First-principles data

## Al₃InP₂As₂ in Fmm2
GGA-PBEsol results
calculated density: 3.715 g cm⁻³
mean nearest-neighbour distance: 2.418 Å
cell parameter a: 8.010 Å
lattice parameter b: 8.032 Å
c lattice constant: 11.33 Å
mean separation ⟨d⟩ between indium and its 4 closest neighbors: 2.576 Å